Q: What does DFT-PBEsol give for Na2LaAgI6 (space group P-3m1)?
A: The average electron effective mass is 0.58 m₀.

Q: What does DFT (LDA) give for NaIn$_{2}$GaF$_{6}$ (space group No. 225)?
A: The average electron effective mass is 0.43 m₀.

Task: estimate the DFT (r2SCAN) result for Cs$_{2}$PdSe$_{2}$ (space group No. 71).
Answer: average electron effective mass 1.00 m₀

Task: estimate the r2SCAN+D3(BJ)-ATM+SOC result for Hf$_{3}$S$_{5}$Se (space group No. 146).
Answer: average electron effective mass 0.60 m₀

Task: estimate the hybrid DFT (HSE06) result for SrMg$_{5}$N$_{2}$Sb$_{2}$ (space group No. 139).
Answer: average electron effective mass 0.13 m₀

Q: What does DFT (r2SCAN) give for ordered Al$_{0.25}$In$_{0.25}$Ga$_{0.5}$OF (space group No. 38)?
A: The average electron effective mass is 0.34 m₀.

Q: What does r2SCAN+D3(BJ)-ATM give for KLaO$_{2}$ (space group No. 194)?
A: The average electron effective mass is 0.98 m₀.

Task: estimate the HISS+SOC result for Rb2TlI3 (space group Immm).
Answer: average electron effective mass 0.64 m₀

Task: estimate the DFT (r2SCAN) result for Cs$_{2}$PoCl$_{6}$ (space group No. 225).
Answer: average electron effective mass 0.69 m₀

Q: What does HLE16 give for ordered Sr$_{2}$BO$_{3}$Br$_{0.5}$Cl$_{0.5}$ (space group No. 156)?
A: The average electron effective mass is 0.58 m₀.

Q: What does DFT (r2SCAN) give for Fr$_{5}$HF$_{4}$ (space group No. 87)?
A: The average electron effective mass is 0.60 m₀.

Task: estimate the SCAN+rVV10 result for ZrHfS3Se (space group P3m1).
Answer: average electron effective mass 0.68 m₀

Q: What does rVV10 give for Zn4TeS3 (space group Pm)?
A: The average electron effective mass is 0.15 m₀.

Q: What does DFT (r2SCAN) give for CdHg$_{3}$Zn$_{2}$Se$_{6}$ (space group No. 1) (remark: doubtful: the gap is so narrow that the bands may be inverted)?
A: The average electron effective mass is 0.03 m₀.

Task: estimate the SOGGA result for ordered Sr$_{0.5}$Ca$_{0.5}$ZnCl$_{4}$ (space group No. 82).
Answer: average electron effective mass 0.40 m₀

Task: estimate the DFT-PBEsol result for Rb$_{2}$KI$_{3}$ (space group No. 164).
Answer: average electron effective mass 0.32 m₀

Task: estimate the DFT (r2SCAN) result for LaAuO (space group P4/nmm) (remark: doubtful).
Answer: average electron effective mass 0.32 m₀

Task: estimate the mBJ result for CdZn3S3Te (space group Cm).
Answer: average electron effective mass 0.25 m₀

Task: estimate the DFT-PBEsol result for CdPbTe2 (space group R3m).
Answer: average electron effective mass 0.44 m₀

Task: estimate the DFT-PBEsol result for Sr$_{2}$GaPO$_{6}$ (space group No. 225).
Answer: average electron effective mass 0.24 m₀

Task: estimate the DFT (r2SCAN) result for In3BP3As (space group Amm2).
Answer: average electron effective mass 0.08 m₀

Task: estimate the TASK result for LiRhSe$_{2}$ (space group No. 160).
Answer: average electron effective mass 0.55 m₀

Q: What does DFT (r2SCAN) give for SrSn$_{2}$S$_{3}$ (space group No. 164)?
A: The average electron effective mass is 0.25 m₀.

Task: estimate the optB88-vdW result for CaOF (space group No. 12).
Answer: average electron effective mass 1.58 m₀